Computed values

HgCuNaGeS4 (space group C2, #5) by DFT-PBEsol → energy of mixing from Na2HgGeS4 and Cu2HgGeS4 in the I-42m structure 18.20 meV/atom
Hg2Cu3NaGe2S8 (space group C2, #5) by DFT-HSE06 → energy of mixing from Na2HgGeS4 and Cu2HgGeS4 in the I-42m structure 19.72 meV/atom